ωB97M-V/SMD//B3LYP-D4 with 12 explicit outer waters plus a DLPNO-CCSD(T) correction found without them predicts that the aqueous-phase deprotonation step [Si(C₆H₆O₇)(OH)₂(H₂O)] → [Si(C₆H₆O₇)(OH)₃]⁻ + H⁺ (ligand, in any protonation state: citrate) (remark: the same calculation in ωB97M-V/SMD missed its lab check; the method's mean absolute error on like measurements is 1.9 log units) has an ionisation constant pKa at 25 °C of 5.4.

r2SCAN-D4/SMD//B3LYP-D4 with 12 explicit outer waters predicts that the reaction [Sn(OH)₅(H₂O)]⁻(aq) ⇌ [Sn(OH)₆]²⁻(aq) + H⁺(aq) (remark: the same calculation in ωB97M-V/SMD missed its lab check; the method's mean absolute error on like measurements is 2.6 log units) has an ionisation constant pKa at 25 °C of 7.7.

LC-ωPBE-D3(BJ)/SMD//B3LYP-D4 with no outer waters and a literature proton hydration energy predicts that the aqueous equilibrium [Ga(NO3)(H2O)5]²⁺ ⇌ [Ga(NO3)(OH)(H2O)4]⁺ + H⁺ (ligand, in any protonation state: nitrate) (remark: the same calculation in ωB97M-V/SMD missed its lab check; the method's mean absolute error on like measurements is 4.1 log units) has an ionisation constant pKa at 25 °C of -0.6.

ωB97M-V/SMD//B3LYP-D4 with no outer waters and a literature proton hydration energy gives the aqueous equilibrium [Sc(H2O)7]³⁺ ⇌ [Sc(OH)(H2O)5]²⁺ + H2O + H⁺ (remark: this method missed its lab check; the method's mean absolute error on like measurements is 4.1 log units) an ionisation constant pKa at 25 °C of -2.7 and a standard Gibbs free energy of reaction at 25 °C of -15.5 kJ mol⁻¹.

PBE0-D3(BJ)/SMD//B3LYP-D4 with no outer waters and a literature proton hydration energy gives the aqueous equilibrium [Fe(C2H6O7P2)(OH)(H2O)3] ⇌ [Fe(C2H5O7P2)(OH)(H2O)3]⁻ + H⁺ (ligand, in any protonation state: 1-hydroxyethane-1,1-diphosphonate) (remark: the same calculation in ωB97M-V/SMD missed its lab check; the method's mean absolute error on like measurements is 4.1 log units) an ionisation constant pKa at 25 °C of 3.5.

PBE0-D3(BJ)/SMD//B3LYP-D4 with 12 explicit outer waters gives the aqueous equilibrium [TaF3(OH)2(H2O)] ⇌ [TaOF3(OH)(H2O)]⁻ + H⁺ (remark: the same calculation in ωB97M-V/SMD missed its lab check; the method's mean absolute error on like measurements is 2.2 log units) an ionisation constant pKa at 25 °C of 1.1.

ωB97M-V/C-PCM//B3LYP-D4 with no outer waters and a literature proton hydration energy gives the acid dissociation [Pb(OH)(H₂O)₄]⁺(aq) ⇌ [Pb(OH)₂(H₂O)₂](aq) + H₂O + H⁺(aq) (remark: the same calculation in ωB97M-V/SMD missed its lab check) an ionisation constant pKa at 25 °C of 6.9.

ωB97M-V/SMD//B3LYP-D4 with no outer waters and a literature proton hydration energy gives the proton dissociation step [Co(H₂O)₆]^2+ <=> [Co(OH)(H₂O)₅]^+ + H^+ in water (remark: this method missed its lab check; the method's mean absolute error on like measurements is 4.1 log units) an ionisation constant pKa at 25 °C of 8.1 and a standard Gibbs free energy of reaction at 25 °C of 46.3 kJ mol⁻¹.